Computed values

With r2SCAN, we obtain for a freestanding sheet of CrOBr (in the CrOCl lattice) an ionization potential of 5.96 eV.